First-principles data

Compound	Symmetry	Case	Functional	Density of states within about 0.2 eV of the Fermi level [states/eV per atom]
ZrMoSe3Te	P3m1	at a pressure of 2 GPa	rVV10	0.497